Calculated properties

a shorted capacitor of wurtzite AlN (0001) between Ti-ended TiN(111) electrodes, 8 cation planes thick, rock-salt TiN strained to fit the film, abrupt single-domain model, with 2/3 N added for each outermost cation at its top interface, polarized toward the top interface by PBEsol on r2SCAN+rVV10 geometries (remark: not checked against measurements; includes any change in the interface's reconstruction) → nitridation energy of the stoichiometric interface (relative to N2 at 0 K, uncorrected) -2.43 eV per N added